First-principles data

La2HfN2S2 [I4/mmm, No. 139] by DFT (PBE) => net moment 0.0 μB/atom
LaAgAu [I4mm, No. 107] by r2SCAN meta-GGA => bulk modulus 70 GPa
LiZnP [F-43m] by DD-RSH-CAM with spin-orbit coupling => calculated band gap 2.0 eV; vs measured: band gap = 2.04 eV (half-Heusler)
Na2BeGeO4 [I-4, No. 82] by DFT (PBE) => calculated band gap 3.8 eV
Sc2TiB5 [Cmcm] by DFT (PBE) => shear modulus 194 GPa, Young's modulus 437 GPa
RbLiMn2P2 [P4/nmm], element: Mn by r²SCAN+U+V => mean U by linear response in r2SCAN 5.08 eV, mean V to the ligands by linear response in r2SCAN 0.21 eV
RbPbLuF6 [Pc] by DFT (PBE) => density 5.45 g/cm³, energy above competing phases 28 meV/atom, cohesive energy 4.84 eV/atom
FrSb3F10 [Cm] by r²SCAN+rVV10 => calculated band gap 4.8 eV
Ca3Cu7Al2 [R-3m] by r2SCAN meta-GGA => volume 17 Å³/atom
HgPt(CN)2 [Amm2, No. 38] by r²SCAN+rVV10 => net moment 0.0 μB/atom
NaAlS2 [I-42d] by r2SCAN meta-GGA => density 2.11 g/cm³, energy above competing phases -56 meV/atom, cohesive energy 4.07 eV/atom
OsTeSe [Pmn21] by r2SCAN meta-GGA => shear modulus 90 GPa, Young's modulus 222 GPa
cubic KOsO3 by HSE06 hybrid DFT => calculated band gap 1.7 eV
BiPuTe [I4/mmm, No. 139] by r²SCAN+rVV10 => net moment 0.0 μB/atom
VTcBr6 [P-31m] by r²SCAN+U+rVV10 => net moment 0.0 μB/atom
Zr4Rh7Si6 [Im-3m] by r2SCAN meta-GGA => net moment 0.0 μB/atom
NiPdGe [P4/nmm, No. 129] by r2SCAN meta-GGA => volume 13 Å³/atom
YbTa2Te4 [Pmm2, No. 25] by r²SCAN+rVV10 => energy of formation -0.6 eV/atom
CaFeO2 [P-421m, No. 113] by a test of r²SCAN+U+rVV10's magnetic order (no splitting calculated) => mean altermagnetic splitting in HSE06 0.000 eV
Ag2BaSnTe4 [I222, No. 23] by HSE06 hybrid DFT => calculated least direct gap 0.23 eV
KCrO2(AsO4) [P-1], no spin by r²SCAN+U => volume 17 Å³/atom
Cs2PdTe2 [Immm, No. 71] by r2SCAN meta-GGA => volume 39 Å³/atom
K2SbCl6 [P-1, No. 2] by a fit to the RPA's screening (on r²SCAN's bands) => inverse range of the screening 1.18 Å⁻¹
NaHg2TiF6 [P-1, No. 2] by r²SCAN+U => energy of formation -2.7 eV/atom